chalcopyrite AgGaSe2(110) slab, 8.4 Å thick
functional: DFT-PBEsol
ionization potential: 5.68 eV